binary-encounter-Bethe (BEB) theory on Hartree-Fock orbitals with an ωB97M-V threshold gives gaseous InH3(py) (name: trihydrido(pyridine)indium) (remark: not checked against measurements) a Maxwell-averaged electron ionisation rate coefficient ⟨σv⟩ at T_e = 2 eV of 5.6e-16 m³/s, a Maxwell-averaged electron ionisation rate coefficient ⟨σv⟩ at T_e = 3 eV of 4.1e-15 m³/s, a Maxwell-averaged electron ionisation rate coefficient ⟨σv⟩ at T_e = 5 eV of 2.4e-14 m³/s and a Maxwell-averaged electron ionisation rate coefficient ⟨σv⟩ at T_e = 10 eV of 1.2e-13 m³/s.
RPBE//r²SCAN+rVV10 predicts that the reaction BCl3(g) → BCl2* + Cl* (dissociative adsorption; the two halves go to neighbouring atoms of two dimers in one row) at whichever two nearby dimer atoms give the lowest path (bare Si and bare Si) on clean Si(001)-(2×1) (2.36 nm² cell) (remark: not checked against measurements; a state with two lone dangling bonds may have a lower, spin-polarized form) has an overall reaction energy, from the separated reactants to the product of -1.21 eV.
rev-vdW-DF2//r²SCAN+rVV10 predicts that the reaction O-H* + TiCl4 → O-TiCl3* + HCl at a full inhibitor layer of aniline (bound by aniline + OH* → C6H6N* + H2O; 2.7 per nm²) on OH-terminated amorphous TiO2 (4.1 OH nm⁻²) (1.46 nm² cell) (remark: not checked against measurements; one patch of a glass that a learned potential made) has a transition-state energy relative to the separated reactants of -0.84 eV, an E_a from the adsorbed state of 0.74 eV, a ΔE_TS, inhibited minus uninhibited surface, each at its best site of -0.03 eV, a reaction energy with the products still adsorbed, referenced to the separated reactants of -0.85 eV and an E(separated products) − E(separated reactants) of -0.60 eV.
r²SCAN+rVV10//rev-vdW-DF2 predicts that the reaction CH* → C* + H* on Al/Ni-terminated NiAl(110) (remark: not checked against measurements) has a reaction energy with each species adsorbed separately of 0.14 eV.
a collision-limit estimate on ωB97M(2)//PBE0-D3(BJ) predicts that the gas-phase reaction ZnH(OH) → ZnH + OH (remark: not checked against measurements) has a log10 of the upper-bound first-order rate constant (s⁻¹) in the high-pressure limit at 200 °C of -30.8, a log10 of the upper-bound first-order rate constant (s⁻¹) in the high-pressure limit at 300 °C of -22.4 and a log10 of the upper-bound first-order rate constant (s⁻¹) in the high-pressure limit at 400 °C of -16.6.
optB88-vdW//rev-vdW-DF2 predicts that the decomposition of surface-bound CHCHCHCHC to surface-bound CHCHCHC and CH on silicon-terminated C54-TiSi2(111) (remark: the same calculation in rev-vdW-DF2 missed its lab check; the surface itself rearranges) has an intrinsic activation energy of the surface step, from the adsorbed reactant of 1.34 eV.
r²SCAN+rVV10//rev-vdW-DF2 gives Mo(NH3)Cl2* → Mo(NH3)Cl* + Cl* on the Mo/N-terminated β-Mo2N(001) surface (remark: the same calculation in rev-vdW-DF2 missed its lab check; the top lies below the separated reactants or products) an intrinsic activation energy of the surface step, from the adsorbed reactant of 0.41 eV.
RPBE predicts that interstitial oxygen (O_i) diffusion in B31 NiSi (path: the lowest for long-range travel along one line) (remark: not checked against measurements) has a migration energy ΔE_m of 0.37 eV.